At the rev-vdW-DF2 level, AlH(CH3) on the Al/Co-terminated (110) surface of CoAl shows a d_min(Al–Co), adsorbate Al to surface Co of 2.33 Å, a nearest-neighbour distance from adsorbate Al to surface Al of 2.80 Å, a d_min(H–Co), adsorbate H to surface Co of 1.53 Å, an aluminum–carbon bond length in the adsorbate of 1.95 Å, a carbon–hydrogen bond length in the adsorbate of 1.10 Å and an aluminum–hydrogen bond length in the adsorbate of 1.99 Å.